Formula	Space group	System	Method	e²Qq/h of ³³S [MHz]	Voronoi spin population of the atom [electrons]
alpha-quartz SiO2	P3221	Ga on Si's site next to S on O's site, charge 0, spin 1/2, about C1 symmetry, nucleus: S with 1 Si at 2.12 Å and 1 Ga at 2.34 Å, part of the defect and with the most spin	r2SCAN on HSE06 geometries	-34.1	0.804